1. CuSiO3 (Pmma), Nb substituting for Si, 12.5% Nb: DFT (r2SCAN) (remark: not the ground state) total spin moment per cell 7 μB, maximum spin magnetic moment on a single atom 0.683 μB
2. CoTaSi (F-43m, no. 216), Mo replacing Ta, 1 in 8: DFT (r2SCAN) (remark: doubtful: the moment doesn't fit the electron count, so bands are partly filled on this k-mesh) total spin moment per cell 0.555 μB, maximum spin magnetic moment on a single atom 0.081 μB
3. LiO$_2$ (P2$_1$/c, no. 14), N replacing O (4-fold site), 1 in 32: r²SCAN+D3(BJ)-ATM (remark: doubtful: the cell isn't fully relaxed) total spin moment per cell 3 μB, maximum spin magnetic moment on a single atom 0.355 μB
4. Zn$_4$Mg$_3$S$_5$Se$_2$ (R3m, no. 160), Sb replacing Se (next to 4 Mg), 1 in 6: SOGGA (remark: doubtful: the moment doesn't fit the electron count, so bands are partly filled on this k-mesh) total spin moment per cell 0.752 μB, maximum spin magnetic moment on a single atom 0.198 μB
5. SiN$_2$ (Pa-3, no. 205), Ru replacing Si, 1 in 16: PBEsol+U total spin moment per cell 2.001 μB, maximum spin magnetic moment on a single atom 1.340 μB
6. Ag2CdSiS4 (Pmn21), Ta substituting for Cd, 1 in 4: DFT (r2SCAN) total spin moment per cell 0.926 μB, maximum spin magnetic moment on a single atom 0.270 μB
7. CoFe$_2$Ge (F-43m, no. 216), Mo replacing Ge, 1 in 8: DFT (PBEsol) (remark: doubtful) total spin moment per cell 41 μB
8. AlGa$_2$N$_3$ (Cc, no. 9), C replacing N (site 2 of 3), 1 in 24: mTASK total spin moment per cell 1 μB, maximum spin magnetic moment on a single atom 0.356 μB
9. Mo$_2$SSe$_3$ (Pmm2, no. 25), Fe replacing Mo (site 3 of 4), 1 in 8: PBEsol+SOC total spin moment per cell 2.002 μB, maximum spin magnetic moment on a single atom 1.916 μB, maximum magnitude of the site-projected orbital moment 0.018 μB
10. CaAs$_2$ (Pnma, no. 62), Si replacing As (7-fold site), 1 in 16: DFT (r2SCAN) (remark: doubtful) total spin moment per cell 0.482 μB, maximum spin magnetic moment on a single atom 0.078 μB
11. SrCa2WN4 (Pmn21), K substituting for Sr, 1 in 4: DFT (PBEsol) total spin moment per cell 0.992 μB, maximum spin magnetic moment on a single atom 0.110 μB
12. AlAgSe$_2$O$_8$ (C2/m, no. 12), Zn replacing Al, 1 in 4: DFT (PBEsol) (remark: doubtful) total spin moment per cell 0.183 μB, maximum spin magnetic moment on a single atom 0.162 μB